Calculated properties

At the hybrid DFT (HSE06) level, Y2P4O13 in C2221, orthorhombic shows an electronic dielectric constant of 2.55, a refractive index n of 1.60, a birefringence magnitude of 0.048, a sub-gap reflectivity R of 0.053 and an electronic dipole polarizability of 21.3 Å³ per formula unit.

At the hybrid DFT (HSE06) level, Sr2CaMoO6 in Fm-3m, cubic shows an electronic dielectric constant of 4.05, a refractive index n of 2.01, a birefringence magnitude of 0.000, a sub-gap reflectivity R of 0.113 and an electronic dipole polarizability of 16.9 Å³ per formula unit.

At the r²SCAN and r²SCAN+rVV10 level, KRe2O4F7 in P2/c, monoclinic shows an electronic dielectric constant of 2.58, an ε_ion of 2.57, a refractive index n of 1.61, a birefringence magnitude of 0.032, a sub-gap reflectivity R of 0.054 and an electronic dipole polarizability of 15.8 Å³ per formula unit.

At the DFT (r2SCAN) level, Li4OsH6 in R-3c shows an electronic dielectric constant of 3.93, an ε_ion of 7.29, a refractive index n of 1.98, a birefringence magnitude of 0.022, a sub-gap reflectivity R of 0.108 and an electronic dipole polarizability of 11.5 Å³ per formula unit.

According to r²SCAN+U+rVV10 and HSE06, Mn(SO4)2 in C2/m, monoclinic has an electronic dielectric constant of 3.41, an ε_ion of 3.59, a refractive index n of 1.85, a birefringence magnitude of 0.641, a sub-gap reflectivity R of 0.088 and an electronic dipole polarizability of 14.4 Å³ per formula unit.

At the hybrid DFT (HSE06) level, CdZn4Se4S in Imm2 shows an electronic dielectric constant of 5.88, a refractive index n of 2.43, a birefringence magnitude of 0.008, a sub-gap reflectivity R of 0.173 and an electronic dipole polarizability of 34.3 Å³ per formula unit.

At the DFT (r2SCAN) level, YSc(BO3)2 in R-3, rhombohedral shows an electronic dielectric constant of 3.39, an ε_ion of 9.40, a refractive index n of 1.84, a birefringence magnitude of 0.086, a sub-gap reflectivity R of 0.088 and an electronic dipole polarizability of 11.6 Å³ per formula unit.

According to DFT (r2SCAN), CsHS2O7 in P-1, triclinic has an electronic dielectric constant of 2.22, an ε_ion of 3.03, a refractive index n of 1.49, a birefringence magnitude of 0.044, a sub-gap reflectivity R of 0.039 and an electronic dipole polarizability of 12.2 Å³ per formula unit.